Simulation summary

Q: What does DFT (r2SCAN) give for orthorhombic Y$_3$Ge$_5$?
A: The plasma frequency is 2.64 eV, the rms Fermi velocity is 3.88 ×10⁵ m/s, the resistivity times mean free path is 31.8 ×10⁻¹⁶ Ω m², the lowest plasma frequency is 1.74 eV, the highest plasma frequency is 3.54 eV and the resistivity times mean free path along best axis is 19.6 ×10⁻¹⁶ Ω m².

Task: estimate the DFT (r2SCAN) result for CuAgAuAl (space group F-43m, cubic).
Answer: reflectance (450 nm) 43 %, reflectance (550 nm) 65 %, reflectance (633 nm) 93 % and reflectance (650 nm) 94 %